First-principles data

formula	symmetry	case	theory	remark	mean Fermi velocity [10⁵ m/s]
hexagonal HfN	#194	at 10 GPa	LAK	doubtful	5.282
hexagonal NiPt	#187	on the lattice of NiAg	PBEsol	doubtful	2.393
cubic YGa3	#221	-	LAK	doubtful	8.122
Pd2GeSi	P4mm	-	PBEsol	-	7.401
B2 RhIn	-	-	LAK	doubtful	4.086
orthorhombic ordered InAs0.5Sb0.5	#25	-	LDA+SOC	doubtful	10.11
monoclinic Se	#12	-	LDA	-	6.120
hexagonal Cu2AlSn	#187	on the lattice of Au2AlSn	PBE	-	10.45